KSrBi in P63/mmc; r²SCAN with spin-orbit coupling; valence-band-edge spin splitting calculated with r²SCAN: 0.000 meV; valence-band-edge Rashba constant calculated with r²SCAN: 0.00 eV Å; conduction-band-edge spin splitting calculated with r²SCAN: 0.000 meV; Rashba parameter at the conduction band minimum (r2SCAN): 0.00 eV Å; valley splitting Δ_v of the valence band edge at the r²SCAN level: 0.000 meV